Simulation summary

Calculations on a (10-11) slab of YAlSi2 in #164 (6.7 Å thin film) with r²SCAN yield an average distance from each atom to its closest neighbor of 2.543 Å, a separation of the film's two opposite outermost atomic planes of 6.214 Å and a minimum nearest-neighbour distance of 2.306 Å.
Calculations on a (11-20) slab of RbLi2YCl6 in #148 (9.7 Å thin film) with HSE yield an average distance from each atom to its closest neighbor of 2.489 Å, a separation of the film's two opposite outermost atomic planes of 9.248 Å and a minimum nearest-neighbour distance of 2.256 Å.
Calculations on a (10-11) film of LaZn2As2 (about 10 Å thick (on the ordered crystal's own axes), with Mg for the outermost Zn) with GGA-PBEsol yield an average distance from each atom to its closest neighbor of 2.612 Å, a distance between the outermost atomic planes of 8.333 Å and a nearest-neighbour distance from a substitution site to the rest of the slab of 2.517 Å.
Calculations on the (001) surface of SrZnCl4 in I41/a (10.7 Å film) with HSE yield an average distance from each atom to its closest neighbor of 2.405 Å, a separation of the film's two opposite outermost atomic planes of 9.711 Å and a minimum nearest-neighbour distance of 2.277 Å.
With GGA-PBEsol, we obtain for a (001) film of Pt6Ni2Al (about 8 Å thick (on the ordered crystal's own axes), with Pd for the outermost Pt) an average distance from each atom to its closest neighbor of 2.570 Å, a distance between the outermost atomic planes of 6.570 Å and a nearest-neighbour distance from a substitution site to the rest of the slab of 2.587 Å.
With HSE, we obtain for a (1 0 0) slab of Cd2Zn3SSe4 in #5 (18.2 Å thin film) an average distance from each atom to its closest neighbor of 2.432 Å, a separation of the film's two opposite outermost atomic planes of 17.88 Å and a minimum nearest-neighbour distance of 2.285 Å.
With r²SCAN, we obtain for the (10-10) surface of CaCuAs in P-62m (5.8 Å film) an average distance from each atom to its closest neighbor of 2.639 Å, a separation of the film's two opposite outermost atomic planes of 4.988 Å and a minimum nearest-neighbour distance of 2.428 Å.
Calculations on a (0 1 0) slab of La3PtCu in #12 (6.1 Å thin film) with r²SCAN yield an average distance from each atom to its closest neighbor of 2.792 Å, a separation of the film's two opposite outermost atomic planes of 4.256 Å and a minimum nearest-neighbour distance of 2.462 Å.